First-principles data

With MACE-MPA-0 (machine-learned potential), we obtain for Mg₂HgS₂Te [Imm2] an E_f of -0.88 eV/atom.
With r²SCAN, we obtain for Zr₄InSiC₂ [P6̄m2] a DOS near E_F (about ±0.2 eV) of 0.360 states/eV per atom.
With HSE06, we obtain for Mg2NiCd [Fm-3m] (remark: without LO-TO splitting) a highest phonon wavenumber at q = 0 (without LO–TO splitting) of 258 cm^-1.
With PET-OMat-S (machine-learned potential), we obtain for Pd₆S [R3̄m] an E_f of 0.03 eV/atom.